When tantalum at an interstitial site in 3C-SiC (F-43m) (+3 charge state, 1 × 10²⁰ defects per cm³, at 300 K within the relaxation time approximation, excluding scattering by free carriers) is calculated with r²SCAN + T-matrix and Boltzmann transport (remark: this method missed its lab check on dopants that give free carriers; the defect's scattering is probably a little low; may not be converged in the phonon mesh), the frequency below which phonons carry 50% of the heat is 1.9 THz and the MFP below which phonons contribute 50% of the lattice thermal conductivity is 760 nm.